Ir2SiB2 (space group I4/mmm, No. 139) was studied in DFT-PBE, where its calculated density equals 12.81 g/cc, its energy above the lowest-energy combination of other phases equals 131 meV atom⁻¹, its cohesive energy equals 6.57 eV per atom and its electronic density of states at the Fermi level N(EF) equals 0.31 per eV per atom.